DFT results

Compound	Symmetry	Case	Theory	Remark	Density of states within about 0.4 eV of the Fermi level [states/eV per atom]
tetragonal RuTiSr₂O₆	I4/m	neutral titanium-on-strontium antisite defect (Ti_Sr), periodic cell with 30 atoms	PBE	doubtful: the average over energy may be far from the value at the Fermi level itself, and can even change the other way	0.468
MnP-type nickel monosilicide	-	iron atom occupying a nickel lattice site (Fe_Ni), 12.5% Fe doping	PBE	-	0.312